Simulation summary

| formula | space group | system | theory | remark | result |
|---|---|---|---|---|---|
| Al vacancy near the Si$_{3}$N$_{4}$/polar-Al$_{0.25}$Ga$_{0.75}$N interfaces | - | 3.9 Å into Al$_{0.25}$Ga$_{0.75}$N from interface 2, N-polarity (000-1) face of Al$_{0.25}$Ga$_{0.75}$N touching Si$_{3}$N$_{4}$, 4 bonds to N | TASK | one site in one model; a nearby site is lower; a lower state of another sort isn't counted; the defect moves or rebonds away from this site; not converged with the cell's size; the same calculation in HSE06 missed its lab check | effective correlation energy U (charge -2) 0.32 eV |
| isolated slab with 6 metal-atom layers built from bulk ferroelectric Pca21 Hf$_{0.5}$Zr$_{0.5}$O$_{2}$ in the (010) orientation | - | P ∥ c, alternating Hf/Zr planes, 2 H$_{2}$O(ads)/27 Å² on each face | HSE06 on r2SCAN+rVV10 geometries | the same calculation in r2SCAN+rVV10 missed its lab check | surface energy (mean of both faces, relative to the crystal and free H2O at 0 K) -0.1 J/m² |
| the Al-terminated θ-CuAl2(110) / 3 atomic planes of N-terminated rock-salt TiN(111) / Al-terminated θ-CuAl2(110) junction | - | listed from the bottom up, matched at 7:19:7 surface cells, strained by up to 1.8%, each crystal's close-packed rows turned from the last one's by 10° then 10° | r²SCAN | this method missed its lab check; an idealized interface; a layer is distorted or partly rebuilt; a lower structure may exist | work of adhesion (between the TiN and the upper CuAl2) 1.75 J/m² |
| rutile MgF$_{2}$ | P4$_{2}$/mnm, No. 136 | iridium atom occupying a magnesium lattice site | G0W0@r2SCAN + r2SCAN relaxation energies | spin-orbit coupling matters here, and is left out; less sure for a partly filled d or f shell; a charge may not be stable; an unsure finite-size correction; the host's gap may be too narrow; not converged with the cell's size; not checked against measurements | transition level above valence band (-2/-3) 11.51 eV |
| Ta(NMe2)5 adsorbed on aminated monoclinic HfO2(001), with 3.8 bridging NH2 and 3.8 bridging OH per nm² | - | not dissociated, surface concentration 0.95E14 cm-2 | rev-vdW-DF2//r2SCAN+rVV10 | not checked against measurements; the surface is metastable, as it has a lower form | adsorption energy (negative if bound) -0.88 eV |
| alpha-SnO | P4/nmm | Y on Sn's site next to Y on Sn's site, charge 0, atom: Y with 5 O at 2.17 to 2.28 Å, part of the defect | r²SCAN | - | Bader charge of Y (ground state) 2.17 e |
| gaseous Si(O)MeF | - | name: fluoro(methyl)oxosilicon | binary-encounter-Bethe (BEB) theory on G0W0 levels//ωB97X-D3(BJ) | not checked against measurements | electron energy at the peak of the ionization cross section 87 eV |
| amorphous In-Ga-Zn-O (In:Ga:Zn = 1:4:1) | - | O atom (of a hydroxyl; neighbours Ga at 1.89 Å (which has 3 O), In at 2.22 Å (6 O); H at 0.983 Å; 0.98 Å from the defect) at an O vacancy holding two H (charge +2; as one H on metal and a hydroxyl; the missing O was bonded to 3 Ga; nearest metals Ga at 1.5 Å, Zn at 2.9 Å, Ga at 3.0 Å, Ga at 3.0 Å and Ga at 3.0 Å) | r²SCAN | such values missed their lab check; a learned potential made the glass; includes a lasting rearrangement of the glass; the sign means little, as η is near 1 | quadrupole coupling C_Q of ¹⁷O 4.77 MHz; field-gradient asymmetry η 0.86 |
| gaseous Ni(acac)2 | - | name: bis(acetylacetonato)nickel | G0W0@ωB97X-D3(BJ)//ωB97X-D3(BJ) | not checked against measurements; a ground state's spin is unsure; spin-contaminated | binding energy of occupied level 31 (counted from the highest, with levels of like energy grouped) 22.5 eV; binding energy of occupied level 32 (counted from the highest, with levels of like energy grouped) 23.8 eV; binding energy of occupied level 33 (counted from the highest, with levels of like energy grouped) 24.5 eV; binding energy of occupied level 34 (counted from the highest, with levels of like energy grouped) 31.3 eV |
| the second transition state in the aqueous cleavage of the Ge-Si bond of GeH(SiH3)(OH)-SiH3 (a cluster model of SiGe) by NH2O⁻ | - | 3 further explicit waters, etchant at 1 mol/L, direct path with no adduct; at this point: H transfer | ωB97M-V/SMD//B3LYP-D4 | - | intrinsic atomic orbital charge on the central Ge 0.97 e; intrinsic atomic orbital charge on the leaving Si -0.02 e |
| β-Si$_{3}$N$_{4}$ | - | titanium atom occupying a silicon lattice site adjacent to a carbon atom occupying a silicon lattice site, total magnetic moment 1 μB for q = +1 and 0 μB for q = 0, metastable configuration at q = +1 | HSE06 | from an extrapolated curve; such barriers missed their lab check, and real ones can be far lower | classical capture barrier from the configuration-coordinate curves (hole capture at charge 0) 0.13 eV; Marcus capture barrier (hole capture at charge 0) 0.14 eV |
| HfSi$_{2}$ | Cmcm, No. 63 | freestanding (001) thin film (t = 1.82 nm), 10-atomic-layer-thick film | r²SCAN | not checked against measurements | excess energy over the bulk crystal (0 K) 0.167 eV/atom; excess energy per nominal surface area (0 K) 1.51 J/m² |
| amorphous In-Ga-Zn-O (In:Ga:Zn = 3:2:1) | - | O atom (bonded to 2 In and 1 Ga; 2.67 Å from the defect) at an O vacancy holding two H (charge 0; as two H on metals; the missing O was bonded to 1 In and 2 Ga; nearest metals Ga at 2.1 Å, In at 2.1 Å, Ga at 2.4 Å, Ga at 3.2 Å and In at 3.7 Å) | r²SCAN | not checked against measurements; a learned potential made the glass; with the core hole its sign may differ | initial-state O 1s binding-energy shift (relative to its element's mean in the defect-free film) -0.31 eV; initial-state O 1s binding-energy shift (relative to the same atom without the defect) 0.13 eV |
| oxygen atom adsorbed on the (0001) surface of ruthenium | - | oxygen overlayer of 10.5 atoms/nm² (6 per cell), most loosely bound atom at its most stable binding site, others left adsorbed | rev-vdW-DF2 | - | height of O above the clean surface's top atoms 1.48 Å; distance from O to the nearest Ru 2.04 Å; distance from O to the nearest other O of the layer 3.12 Å; Bader charge of O -0.75 e |
| AlCl₂ on Al/Ir-terminated IrAl(110) in the presence of preadsorbed fluorine (11.7 × 10¹⁴ atoms/cm²) | - | 1.02 nm² cell | RPBE//rev-vdW-DF2 | the same calculation in rev-vdW-DF2 missed its lab check on clean surfaces; the surface itself rearranges; an adsorbed state may be short-lived; the layer has a lower arrangement that the search missed; may include a further rebuilding of the surface | formation energy (against Al(s), HCl(g) and H2(g)) -3.75 eV |
| amorphous Ga-Zn oxide (Ga:Zn = 1:2) | - | O atom (neighbours Ga at 1.80 Å (which has 4 O), Ga at 1.84 Å (5 O), Zn at 2.01 Å (4 O)), defect-free, quenched sample 4, 1 eV broadening, energy scale calibrated to ZnO's measured peak | r2SCAN with half a core hole | such values missed their lab check; a learned potential made the glass | peak energy of the O K-edge absorption (5th of 5 peaks) 543.7 eV |
| amorphous SiO$_{2}$ with 2.1 OSiMe3 and 2.1 OH groups per nm² | - | recoil ejection of H from the surface, 8.55 eV H recoil perpendicular to and away from the surface, site 3.80 Å below the outermost atom, 1 H–O surface bond, cell area 1.45 nm², 0 K, one run | r2SCAN molecular dynamics | a learned potential made the glass | gain in potential energy (at 15.12 fs) 5.97 eV; gain in potential energy (at 18.27 fs) 6.18 eV; gain in potential energy (at 21.54 fs) 6.37 eV; gain in potential energy (at 24.84 fs) 6.28 eV; gain in potential energy (at 28.13 fs) 6.05 eV; gain in potential energy (at 31.43 fs) 5.97 eV |
| interstitial H atom near the interface of SiO$_{2}$ with GaN(1-100) | - | 0.1 Å deep in the amorphous SiO$_{2}$ measured from interface #1, number of N bonds 1 for charge +1 e and 1 for charge -1 e | HSE06 | one site in one model; the H stays a proton, with its electrons on the stack's own atoms; its depth differs with its charge; this method missed its lab check; includes rebonding | vertical level above valence band of GaN (charge 0 to +1) 1.59 eV; relaxation energy after the vertical transition (charge 0 to +1) 1.31 eV; mass-weighted displacement ΔQ between the charge states (+1/0) 13.3 amu^½ Å |
| amorphous In-Ga oxide (In:Ga = 2:1) | - | O atom (bonded to 4 In; 2.92 Å from the defect) at an O vacancy holding two H (charge +2; as one H on metal and a hydroxyl; the missing O was bonded to 2 In and 2 Ga; nearest metals Ga at 1.8 Å, Ga at 1.9 Å, In at 2.7 Å, In at 3.2 Å and Ga at 3.5 Å) | r²SCAN | such values missed their lab check; a learned potential made the glass; includes a lasting rearrangement of the glass | quadrupole coupling C_Q of ¹⁷O 4.40 MHz; field-gradient asymmetry η 0.23 |
| amorphous Ga-Zn oxide (Ga:Zn = 2:1) | - | O atom (bonded to 3 Ga; 3.89 Å from the defect) at an O vacancy holding one H (charge +1; as H on metal; the missing O was bonded to 2 Ga and 1 Zn; nearest metals Ga at 1.7 Å, Zn at 1.8 Å, Ga at 3.0 Å, Zn at 3.3 Å and Ga at 3.5 Å) | r²SCAN | such values missed their lab check; a learned potential made the glass | quadrupole coupling C_Q of ¹⁷O 5.10 MHz; field-gradient asymmetry η 0.64 |
| clean GaAs(110) surface | - | intact adsorbed CO, adsorbed at an areal density of 0.74/nm² | r2SCAN on r2SCAN+rVV10 geometries | - | shift of the vacuum level by the adsorbate (relative to the adsorbate-free surface) -0.15 eV |
| Si–N scission of a water-solvated silicon nitride cluster (Si(NH$_{2}$)$_{2}$(OH)-N(SiH$_{3}$)$_{2}$) by H$_{3}$PO$_{4}$ in combination with the H$_{3}$O⁺ cation | - | with 3 extra water molecules treated explicitly, 1 mol L⁻¹ preassembled etchant, via an associative pathway | PBE0-D3(BJ)/SMD//B3LYP-D4 | this method missed its lab check; in ωB97M-V/SMD it lies below a neighboring minimum, so is no barrier from that side | Gibbs energy of the first transition state relative to the separated reactants (Si-O forms, 25 °C) -14.7 kJ/mol |
| monolayer NbOCl$_{2}$ (NbOI$_{2}$ type) | - | ε$_{halogen}$-bridged = +4%, other axis fixed, relaxed from a polar start | PBEsol with spin-orbit coupling | not checked against measurements | valence band maximum relative to the vacuum above (at X) -5.849 eV; conduction band minimum relative to the vacuum above (at Y) -5.189 eV |
| unimolecular gas-phase decomposition of Co(CF$_{3}$)(CO)$_{3}$ to Co(CO)$_{3}$ + CF$_{3}$ | - | - | r2SCAN-D4//ωB97X-D3(BJ) | not checked against measurements; the double hybrid and the other functionals disagree; a ground state's spin is unsure | bond dissociation energy at 0 K 1.98 eV |
| a single Mo adatom on Pt(111) under 3% of biaxial tension | - | - | PBEsol | not checked against measurements | hopping diffusion barrier in the easiest direction 0.667 eV |
| HfF$_{4}$(100) slab | - | reaction Hf* + 4 F* + 2 NH3(g) → Hf vacancy + HfF2(NH2)2(g) + 2 HF(g) at a top Hf atom (originally bonded to 6 F), surface unit cell of 1.52 nm² | rev-vdW-DF2//r2SCAN+rVV10 | r2SCAN+rVV10 missed its lab check on which materials etch | overall reaction energy per atom removed 5.02 eV |
| wurtzite AlN(0001) capacitor with short-circuited W(110) electrodes | - | 8 cation planes thick, bcc W strained to fit the film, abrupt single-domain model, polarized from bottom to top, with one N vacancy in the layer of cation plane 3 from the bottom, one per 42 Å², neutral cell, planes counted from the interface that the polarization points away from | r2SCAN+rVV10 | not checked against measurements | density of states at the Fermi level in cation plane 7 0.0036 per eV per cation; density of states at the Fermi level in cation plane 8 0.020 per eV per cation |
| aqueous cleavage of the Si-H bond of Si-H on the dimer of a nine-atom cage cut from Si(100) and capped with H (a cluster model of silicon) by F⁻ with NH4⁺ | - | with 3 extra water molecules treated explicitly, 1 mol L⁻¹ preassembled etchant, via an associative pathway | ωB97M-V/SMD//B3LYP-D4 | this method missed its lab check | gas-phase electronic part of the Gibbs energy barrier at 25 °C 28.0 kJ/mol; continuum solvation part of the Gibbs energy barrier at 25 °C 55.9 kJ/mol; zero-point part of the Gibbs energy barrier at 25 °C -13.7 kJ/mol; thermal enthalpy part of the Gibbs energy barrier at 25 °C 3.3 kJ/mol; entropic (-TΔS) part of the Gibbs energy barrier at 25 °C 47.8 kJ/mol |
| Ti substituted at the Ni position in non-crystalline Ni$_{50}$Ta$_{50}$ | - | mean of the per-site values | PBEsol on r2SCAN geometries | not checked against measurements; a learned potential made the glass; only 2 sites gave a value | substitution energy (against bulk Ti and bulk Ni) 0.54 eV |
| cyclic fragment cyclo[CCCH$_{2}$CHCHCHCHCH$_{2}$] adsorbed at the Al/Cu-terminated (101) facet of θ-CuAl$_{2}$ | - | - | rev-vdW-DF2 | - | net Bader charge on the adsorbate -2.52 e; work function change on adsorption (one adsorbate per 1.41 nm²) -0.27 eV; highest harmonic wavenumber of the adsorbate 3008 cm-1 |
| reaction in which HO$_{2}$⁻ in water oxidizes the silicon–silicon bond of the Si model cluster Si(SiH$_{3}$)(OH)$_{2}$-SiH$_{3}$ | - | with 1 more explicit water and 1 M etchant, oxidation over multiple steps | LC-ωPBE-D3(BJ)/SMD//B3LYP-D4 | this method missed its lab check; no saddle was found, so a constrained structure stands in for it; with so few waters the separated reactants lie too high, so the etchant seems too reactive | Gibbs energy of the first transition state relative to the separated reactants (Si-O forms, 25 °C) 19.2 kJ/mol |
| heavily germanium-doped ZnO (P63mc, 2.78% of the zinc replaced, 1.2×10²¹ dopant atoms/cm³) | - | periodic dopant array, charge state q = 0, cell fixed to the undoped r2SCAN lattice, local symmetry 3m, no SOC | TASK on r2SCAN geometries | the same calculation in HSE06 missed its lab check; another form is close in energy, and other methods may prefer it | theoretical change in the band gap on doping (between the host-like band edges) -0.266 eV |